Calculated properties

intermetallic ScZnGa6 (Cmmm, no. 65) / r2SCAN / DOS at the Fermi level: 0.33 per eV per atom
TaIBr3 (Immm, no. 71) / r2SCAN+rVV10 / formation energy: -0.92 eV/atom
YMgPt4 (F-43m) / r2SCAN / Pt–Pt nearest-neighbor distance: 2.65 Å / minimum magnesium–platinum bond distance d_min: 3.13 Å / minimum yttrium–platinum bond distance d_min: 3.13 Å
Y4BCl5 (C2/m, no. 12) / r2SCAN+rVV10 / formation energy: -2.01 eV/atom